Computed values

InGaPSb in Pmm2, -1.5% uniaxial strain along [100]
functional: hybrid DFT (HSE06)
calculated Eg^dir: 0.482 eV
strain-induced change in total energy: 1.771 meV per atom
σ (uniaxial, tension positive): -1.395 GPa

La3YB4S12 in Pm
functional: rSCAN
calculated Eg^dir: 2.079 eV

Ga4In2PAs5 in #25, -1.2% uniaxial strain along [001]
functional: GW (G₀W₀@r²SCAN)
calculated Eg^dir: 1.148 eV

CaGe4O9 in #5
functional: PBE0-1/3
calculated Eg^dir: 6.779 eV

CsMg2Cd2As3 in Pmmm, on the lattice of CsMg2Zn2As3
functional: hybrid DFT (HSE06)
calculated Eg^dir: 1.194 eV

Zn3PbSe4 in #215, on the lattice of PbZn3S4
functional: hybrid DFT (HSE06)
calculated Eg^dir: 1.986 eV

ordered NaIn0.5Ga0.5S2 in #82
functional: evGW@r²SCAN
calculated Eg^dir: 4.424 eV

TaSc3O7 in #20
functional: evGW0@r²SCAN
calculated Eg^dir: 5.616 eV